DFT results

When Ir1 La1 P1 (space group I4$_{1}$md) (-1.5% biaxial strain in the (110) plane) is calculated with DFT (r2SCAN), the strain normal to the (110) plane is 1.670 %.